With DFT-PBEsol, we obtain for InAl3N2Sb2 (space group R3m) a softest optical mode frequency at q = 0 (negative if unstable) of 21.96 1/cm.